The Sr_Ge defect in Ge4SeS3 [P-1, triclinic] (an ordered alloy, on the 2i site with 3 S neighbours at a mean 2.44 Å) was studied in DD-RSH-CAM, where its Sr–S nearest-neighbour bond length for charge 0 equals 2.89 angstrom and its Sr dopant offset from the lattice site at q = 0 equals 0.45 angstrom.
V_Ga near the Si3N4/Al0.25Ga0.75N interface on the polar faces of Al0.25Ga0.75N (5.8 Å into the Al0.25Ga0.75N from interface 1, the metal face, (0001), of Al0.25Ga0.75N against Si3N4, at a site bonded to 4 N) was studied in DFT-HSE06 (remark: one site in one model; a metastable level; the defect moves or rebonds away from this site; this method missed its lab check; includes rebonding), where its ε_vert(+3→+2) − E_VBM(Al0.25Ga0.75N) equals 2.18 eV, its E(q = +2, geometry of q = +3) − E(q = +2, relaxed geometry) equals 1.06 eV, its ε_vert(+2→+3) − E_VBM(Al0.25Ga0.75N) equals 0.28 eV, its E(q = +3, geometry of q = +2) − E(q = +3, relaxed geometry) equals 0.83 eV and its mass-weighted displacement ΔQ between charge states +3 and +2 equals 11.3 amu^½ Å.
A C atom (bonded to H and 2 C, and to 2 W of the surface) of intact adsorbed tricarbonyl(1,3-cyclohexadiene)ruthenium on bare W(110) (coverage 0.88 per nm²) was studied in r2SCAN on r2SCAN+rVV10 geometries (remark: partly dissociated, with a bond stretched by over 18%), where its C Bader charge (ground state) equals -0.33 e, its net Bader charge of the core-ionized carbon atom, core-hole charge included equals -1.22 e and its core-hole-induced increase in the adsorbate's Bader electron count (overestimates CT) equals 0.83.
Within HSE06 on r2SCAN geometries, a Ga atom (bonded to 5 O; 2.46 Å from the defect) at an O vacancy holding one H (charge +1; as H on metal; the missing O was bonded to 2 In and 2 Ga; nearest metals Ga at 2.0 Å, In at 2.0 Å, In at 2.2 Å, Ga at 2.5 Å and Ga at 3.7 Å) in amorphous oxide of In and Ga in the atomic ratio 2:1 (remark: such values missed their lab check; a learned potential made the glass) is found to have a ⁷¹Ga quadrupole coupling constant (C_Q) of 19.2 MHz.
the reaction Al(N(CH3)2)3* → Al(N(CH3)2)2* + N(CH3)2* on Al-terminated θ-CuAl2(001) precovered with 2.2 hfac per nm² (1.83 nm² cell, hfac: hexafluoroacetylacetonate) was studied in RPBE//rev-vdW-DF2 (remark: the layer has a lower arrangement that the search missed; the surface itself rearranges; the layer rearranges into a higher form than its reference, and a lower one may exist; the search may have missed a lower arrangement of the layer; it binds differently on the clean surface), where its transition-state energy relative to that on the clean surface, both referenced to the gas phase equals 3.89 eV.
A C_B-C_B pair in zinc-blende boron nitride (charge 0, C2v symmetry, atom: one of the defect's two C, with 3 N and 1 C as neighbours) was studied in DFT-r2SCAN, where its single-atom spring constant k_max along the stiffest direction with all other atoms clamped equals 49.0 eV/Å², its on-site force constant along the intermediate principal axis (all other atoms fixed) equals 48.0 eV/Å² and its lowest eigenvalue of the single-atom Hessian (all other atoms frozen) equals 28.9 eV/Å².
Within r2SCAN + Kubo-Greenwood on PBEsol geometries, randomly placed In atoms on Mo sites in Mo [Im-3m] (12.0 per 100 lattice sites, atoms at rest, averaged over directions) is found to have a ρ_0 of 92.3 μΩ-cm and a concentration-normalised residual resistivity of the defects of 7.7 μΩ cm per % of sites.
Within DFT-HSE06, the C vacancy (V_C) near the SiO2/4H-SiC(1-100) interface (1.2 Å into the 4H-SiC from interface 2, at a site bonded to 4 Si) (remark: one site in one model) is found to have a net spin polarization N↑ − N↓ in charge state +2 of 0.00 Bohr magnetons and a d(Si–Si), shortest across the vacancy in the +2 charge state of 3.01 angstrom.
the gas-phase ligand exchange MoO2(acac)2 + BCl3 → MoO2(acac)Cl + BCl2OC(CH3)(CHC(CH3)(O)) (acac: acetylacetonate) was studied in PW6B95-D3(BJ)//ωB97X-D3(BJ) (remark: not checked against measurements; part of the path wasn't followed, so the barrier may be higher), where its relative enthalpy ΔH of the singlet TS at 298 K (separated reactants as zero) equals 23.8 kJ mol⁻¹.
Si-O bond breaking by H3PO4(aq) in SiO2 modeled as a Si(OSiH3)F2-OSiH3 cluster (no further explicit waters, etchant at 1 mol/L, associative path) was studied in r2SCAN-D4/SMD//B3LYP-D4 (remark: this method missed its lab check), where its G_rel of the reactant complex (RC) at 25 °C, with the infinitely separated reactants set to zero equals 24.7 kJ mol⁻¹, its free energy of the Si–O bond-forming transition state TS1 relative to the isolated reactants at 25 °C equals 42.9 kJ mol⁻¹, its free energy of the adduct intermediate relative to the isolated reactants at 25 °C equals 33.7 kJ mol⁻¹, its ΔG‡ of the second TS (Si–O scission with H transfer, 25 °C) measured from the separated reactants equals 55.0 kJ mol⁻¹ and its Gibbs free energy of the product complex relative to the separated reactants at 25 °C equals 37.6 kJ mol⁻¹.
antipolar orthorhombic (Pbca) Hf0.5Zr0.5O2 co-doped with 3.12 cat.% Sc and 3.12 cat.% P (stress-free, one quasi-random Hf15Zr15ScPO64 cell) was studied in DFT-r2SCAN (remark: not checked against measurements), where its pseudocubic lattice parameter, shortest axis equals 5.024 angstrom, its intermediate-length cell edge in the pseudocubic setting equals 5.095 angstrom and its maximum pseudocubic lattice parameter equals 5.262 angstrom.
Within r2SCAN+rVV10, Si0.5Ge0.5(100) with the buckled-dimer p(2×2) reconstruction, originally bare, with an adsorbed O density of 13.1 atoms nm⁻² (1.23 nm² cell) (remark: a rebuilt layer, which a real surface needn't reach; one random arrangement of the alloy) is found to have a number of broken back bonds per cell of 20.